DFT results

## ZnLiN (P-43m)
GGA-PBE results
remark: doubtful
mean electronic relative permittivity: 7.733
long-wavelength refractive index (mean over directions): 2.781

## Sr2SnNbO6 (P4/mmm)
GGA-PBEsol results
volume: 13.3 Å³/atom

## Ni2Co2GeSi3 (Pm)
PET-OMat-S (machine-learned potential) results
bulk modulus: 170 GPa

## Ba2SbTaS6 (R-3)
PET-OMat-S (machine-learned potential) results
elastic constant C11: 83.38 GPa
elastic constant C12: 65.39 GPa
elastic constant C13: 41.97 GPa
elastic constant C33: 79.41 GPa
elastic constant C44: -6.21 GPa